[PBEsol ΔSCF on r2SCAN geometries] wurtzite BeO (P63mc), vacancy of O, charge -2, atom: Be with 3 O at 1.60 to 1.71 Å and 3 Be at 2.11 to 2.23 Å, 2.1 Å from the defect (remark: such values missed their lab check, which had only other elements): EB(Be 1s) − EB(Be 1s, perfect crystal) = -3.07 eV